Computed values

Task: estimate the BEEF-vdW result for Y$_4$PdNi$_2$Zn [R-3m].
Answer: enthalpy of formation -0.51 eV atom⁻¹

Q: What does DFT (r2SCAN) give for SnPt$_2$SeS$_2$ [C2/m]?
A: The enthalpy of formation is -0.46 eV atom⁻¹.

Task: estimate the hybrid DFT (HSE06) result for Hf$_2$IrSi$_2$ [P4/mbm] (remark: doubtful: it includes the strain energy of another functional's geometry).
Answer: enthalpy of formation -1.13 eV atom⁻¹

Q: What does DFT (r2SCAN) give for CdNi$_2$ [Pnma]?
A: The enthalpy of formation is 0.16 eV atom⁻¹.

Q: What does MACE-MPA-0 (machine-learned potential) give for V$_4$C$_2$InSn [P-6m2]?
A: The enthalpy of formation is -0.38 eV atom⁻¹.

Q: What does LAK give for Ti$_4$Ga$_2$GeC [P-3m1] (remark: doubtful: it includes the strain energy of another functional's geometry)?
A: The enthalpy of formation is -0.51 eV atom⁻¹.

Task: estimate the hybrid DFT (HSE06) result for Ca3CdO [Pm-3m].
Answer: enthalpy of formation -1.28 eV atom⁻¹

Q: What does DFT (PBEsol) give for Li2CdGeS3Se [Cm]?
A: The enthalpy of formation is -0.83 eV atom⁻¹.